With r²SCAN, we obtain for hexagonal LuAl26B54 [No. 191] a formation energy of -0.1 eV per atom.

Calculations on orthorhombic CsBaSr2Ge4 [No. 59] with r²SCAN yield a shear modulus of 19 GPa and a Young's modulus of 46 GPa.

Calculations on triclinic Zn2Sn3Ta2O13 [No. 2] with r²SCAN yield a density of 7.48 g/cm³, an energy above competing phases of 34 meV/atom and a cohesive energy of 5.51 eV/atom.

With the study of doping limits (r2SCAN, against HSE06's band edges), we obtain for LiMg14InSeS15 [Amm2] a n-type doping limit below the conduction-band bottom of 1.00 eV, a p-type doping limit above the valence-band top of 1.09 eV and a lower doping limit of 1.00 eV.

Calculations on a phosphorus dopant on a sulfur site in monoclinic Y2Zn2S5 [No. 15] with r2SCAN, against HSE06's band edges yield a peak energy of the acceptor's emission of 1.39 eV and a defect's classical barrier to capture of 0.88 eV.

Calculations on a tetragonal NbGaSb(001) slab [No. 129] with r²SCAN (remark: on (001), C next to Sb, H to Nb and Sb) yield a barrier to splitting gaseous CH4 in r2SCAN of 2.64 eV and a transition-state energy for splitting CH4 in r2SCAN of 2.64 eV.

With r²SCAN, we obtain for tetragonal Ti3ZnGa6Al2 [No. 123] a magnetic moment of 0.0 μB per atom.

With r²SCAN, we obtain for NbGa2 [Pnma] a volume of 16 Å³ per atom.

Calculations on Na3GeTe3 [P21/c] with HSE06 yield a calculated least direct gap of 2.06 eV and a calculated band gap with spin-orbit coupling of 1.99 eV.

With HSE06, we obtain for trigonal KLi5Nb6O12 [No. 157] a calculated band gap of 1.2 eV.

Experiment gives CdS (P63mc) an ionisation energy of 7.21 eV and an electron affinity of 4.5 eV (n-type). With HSE06, as a correction to r2SCAN+rVV10, we obtain for a wurtzite cadmium sulfide(10-10) slab [No. 186] (atoms: as cut) an ionisation energy by HSE06 of 5.78 eV and an electron affinity by HSE06 of 3.55 eV.

With r2SCAN+rVV10, we obtain for monoclinic CuCrP2Se6 (copper chromium selenophosphate) [No. 5] a density of 4.88 g/cm³, an energy above competing phases of -19 meV/atom and a cohesive energy of 3.45 eV/atom.